Simulation summary

When the (010) surface of Zn2SSe (Pmc21) (13.7 Å film) is calculated with HSE06@PBE, the ionization energy is 6.41 eV.

We ran PBE+D3(BJ) on HfZrCl8 (P2) and found that its energy of mixing from HfCl4 and ZrCl4 in the P-1 structure is -0.107 meV/atom.

When Te replacing P in ordered Ga0.5In0.5P (C2/m) (1 in 18) is calculated with LDA (remark: doubtful: it includes the strain energy of another functional's geometry), the substitution energy is -0.05 eV.

We ran PBEsol on cubic GaAs and found that its lattice constant a is 5.662 Å. In the lab, it shows a = 5.653 Å (zincblende, table headed low temperature).

We ran r2SCAN on SiSbAsO7 (P6_3) and found that its mean electron mass is 0.50 m_e.

We ran PBE+D3(BJ) on an atomically thin sheet of SnSSe (Pm) (1 layer) and found that its cleavage energy is 0.32 J/m2.

We ran vdW-DF-cx on the (110) facet of SrLi4N2 (I4_1/amd) (5.4 Å film) (remark: doubtful: it includes the strain energy of another functional's geometry) and found that its surface energy is 1.24 J/m2.

We ran HSE06@PBE on the (001) facet of BaTeO3 (P2_1/m) (13.5 Å film) and found that its electron affinity is 2.18 eV.

We ran PBEsol on a neutral Nb antisite on the Ge site (site 1 of 2) in ScGe2NbO8 (I-4) (24-atom cell, from the pure elements) and found that its defect formation energy is -2.20 eV.

We ran revPBE+D3(BJ) on the (100) facet of Ga2InAs3 (Imm2) (8.1 Å film) and found that its ionization energy is 4.80 eV.

When an atomically thin sheet of ordered CrICl0.5Br1.5 is calculated with PBE (remark: doubtful), the ionization energy is 6.22 eV.

We ran SevenNet-0 (machine-learned potential) on a neutral Ge-site vacancy (next to 1 Ge and 3 Sn) in ordered Sn0.25Ge0.75 (P6_3mc) (32-atom cell, Sn-rich) and found that its defect formation energy is 0.69 eV.